DFT results

| crystal | symmetry | functional | net moment [μB/atom] |
|---|---|---|---|
| MnTi3 | Fm-3m | r2SCAN meta-GGA | 0.3 |